WMo₂ReS₈ [Pmm2], neutral S on the Mo site (site 1 of 2), 24-atom supercell
functional: r2SCAN+D3(BJ)
mean outward NN displacement Δr around the defect: 0.034 Å
greatest distance moved by any host atom: 0.121 Å

MgZnRh4O8 [F-43m], neutral Rh vacancy, 28-atom cell
functional: DFT (PBE)
mean outward NN displacement Δr around the defect: 0.173 Å
greatest distance moved by any host atom: 0.237 Å

silicon (Si) [P3̄m1], neutral monovacancy, 36-atom supercell
functional: DFT (PBE)
mean outward NN displacement Δr around the defect: -0.124 Å
greatest distance moved by any host atom: 0.147 Å

YInN2 [P4/mmm], neutral Y vacancy, 32-atom cell
functional: DFT (PBEsol)
mean outward NN displacement Δr around the defect: 0.114 Å
greatest distance moved by any host atom: 0.130 Å